| compound | system | method | remark | average Bader charge of S atoms in the interlayer [e] | minimum S-Cu distance [Å] |
|---|---|---|---|---|---|
| fcc Cu(111)/Cu(111) interface with 3 × 10¹⁴ S atoms/cm² between the two sides | listed from the bottom up, close-packed rows parallel, the two leads twinned | r²SCAN | an idealized interface | -0.76 | 2.32 |